Task: estimate the Meep, on r2SCAN result for hexagonal Re-Co-Ru compound Re4Co3Ru (No. 187).
Answer: wire-grid polarizer extinction ratio at 248 nm 29.7 dB and transmittance of the wire-grid polariser at a wavelength of 248 nm 59 %

Q: What does an index that was given by hand give for 1T-LiTiS2 (P-3m1) (gap: HSE06, wavelength: 248, period: 100, width: 30, height: 150) (remark: with an index that was given by hand)?
A: The wire-grid polarizer extinction ratio at 248 nm is 56.6 dB, the transmittance of the wire-grid polariser at a wavelength of 248 nm is 41 %, the n_film(248 nm) is 2.79 and the k_film(248 nm) is 1.65.

Q: What does Meep, on r2SCAN+rVV10 with the gap of HSE06 give for orthorhombic sodium gallium phosphide Na3GaP2 (No. 72)?
A: The wire-grid polarizer extinction ratio at 248 nm is 38.5 dB and the transmittance of the wire-grid polariser at a wavelength of 248 nm is 43 %.

Q: What does Meep, on r2SCAN+rVV10 with the gap of HSE06 give for orthorhombic CsRbMgCd2Te4 (No. 46)?
A: The wire-grid polarizer extinction ratio at 248 nm is 52.1 dB and the transmittance of the wire-grid polariser at a wavelength of 248 nm is 40 %.